formula	case	functional	remark	E_barrier for adlayer penetration, from the gas phase [eV]
TaI5 adsorbed on the Al-terminated (110) face of Al3Ta after preadsorption of 3.6 CH3CH(CH2)CH3 species per nm²	surface cell area 1.4 nm²	RPBE//rev-vdW-DF2	a rough estimate, and no saddle	5.34